First-principles data

Calculations on Fr2LiScBr2Cl4 (I4/mmm, no. 139) with PET-MAD-S 1.6 (machine-learned potential) yield an elastic stiffness coefficient c44 of 15.02 GPa, a Voigt-Reuss-Hill Poisson ratio ν_VRH of 0.280, a polycrystalline longitudinal sound velocity of 3.011 km/s, an aggregate shear-wave velocity VS of 1.664 km/s and an elastic-constant Debye temperature TD of 178.7 K.